{"compound": "Sb2Te2Se", "space_group": "P-3m1", "method": "HSE06 with spin-orbit coupling", "direct–fundamental bandgap difference ΔEg in HSE06 with SOC [eV]": 0.00}
{"compound": "Cs2CuSb", "space_group": "Cmcm, orthorhombic", "method": "HSE06 with spin-orbit coupling", "direct–fundamental bandgap difference ΔEg in HSE06 with SOC [eV]": 0.13}
{"compound": "vacancy-ordered double perovskite cesium hexabromopalladate(IV)", "method": "HSE06 with spin-orbit coupling", "direct–fundamental bandgap difference ΔEg in HSE06 with SOC [eV]": 0.10}